Simulation summary

Calculations on the band of the antisymmetric N-C stretch of CH3 bonded to N (mixed with the rock of CH3 bonded to N; the lower in wavenumber of 2 such; one mode per cell) at the reacting site after the step O-H* + SiMe2(NMe2)2 → O-SiMe(NMe2)2* + CH4 on hydroxylated (101) face of α-cristobalite SiO2 with 4.9 OH nm⁻² present as single silanols (1.6 nm² cell) with r2SCAN+rVV10 (remark: not checked against measurements; the product may have lower forms) yield an absolute IR intensity A per cell (E-field perpendicular to the surface) of 5.4 km/mol.

Calculations on the band of the rock of NH2 bonded to Hf (one mode per cell) at the reacting site after the step N-Hf(NH2)(NEtMe)2* + NH3 → N-Hf(NH2)2(NEtMe)* + HNEtMe (earlier: Hf(NEtMe)4 binds at N-H and loses NEtMe as HNEtMe, then NH3 replaces the grafted group's NEtMe with NH2, releasing HNEtMe) on β-phase Si3N4 (0001) surface with areal densities of 6.0 NH2/nm² and 6.0 NH/nm² (1.5 nm² cell) with rev-vdW-DF2 (remark: not checked against measurements; the product may have lower forms; less sure, as it couples to atoms that were held) yield an absolute IR intensity A per cell (E-field perpendicular to the surface) of 1.3 km/mol.

Calculations on the band of the C-C stretch of CH3 bonded to C (mixed with the N-C stretch of CH2 bonded to C and N; the 3rd highest in wavenumber of 3 such; 2 modes per cell) at the reacting site after the step Si-H* + Hf(NEtMe)4 → Si-Hf(NEtMe)3* + HNEtMe on H/Si(100)-(2×1) at 1 ML coverage (one H on each dimerized Si) (1.2 nm² cell) with DFT (PBEsol) (remark: not checked against measurements; the product may have lower forms) yield an absolute IR intensity A per cell (E-field perpendicular to the surface) of 3.7 km/mol.

With r2SCAN+rVV10, we obtain for the band of the bend of OH bonded to two Hf (the lower in wavenumber of 2 such; 2 modes per cell) at the reacting site before the step O-H* + MoOCl4 → O-MoOCl3* + HCl on hydroxylated monoclinic HfO2(-111) slab carrying 2.3 bridging and 2.3 terminal OH groups per square nanometer (1.3 nm² cell) (remark: not checked against measurements; other bonds also changed, which the equation doesn't show) an absolute IR intensity A per cell (E-field perpendicular to the surface) of 58 km/mol.

Calculations on the band of the bend of OH bonded to Hf and In (the higher in wavenumber of 2 such; one mode per cell) at the reacting site before the step O-H* + O-HfCl3* → (O)2HfCl2* + HCl (earlier: HfCl4 binds at O-H and loses Cl as HCl) on amorphous InGaZnO4 with 6.9 OH per nm² (1.2 nm² cell) with r2SCAN+rVV10 (remark: not checked against measurements; one small patch, and a learned potential made the glass) yield an absolute IR intensity A per cell (E-field perpendicular to the surface) of 15 km/mol.

With DFT (PBEsol), we obtain for the band of the symmetric Mo-C stretch of CH2 bonded to C and three Mo (mixed with the skeletal bend at Mo bonded to C and 10 Mo; one mode per cell) at the reacting site after the step Et* → CH2=CH2* + H* (earlier: Et is adsorbed alone) on pristine Mo(110) slab (1.1 nm² cell) (remark: not checked against measurements; the product may have lower forms) an absolute IR intensity A per cell (E-field perpendicular to the surface) of 0.0 km/mol.

With DFT (PBEsol), we obtain for the band of the Ru-O stretch of O bonded to three Ru and Si (one mode per cell) at the reacting site after the step SiMe3(NMe2) → SiMe3* + NMe2* on Ru(0001), with a quarter layer of O in hcp hollows (2×2) (1.0 nm² cell) (remark: not checked against measurements; the product may have lower forms) an absolute IR intensity A per cell (E-field perpendicular to the surface) of 0.0 km/mol.